First-principles data

crystal  space group  functional  computed band gap Eg [eV]
calcium pyrotantalate  Fd-3m  GW (G₀W₀@r2SCAN)  4.62
Pt8 Sr3 Y1  R3m  r²SCAN  0.00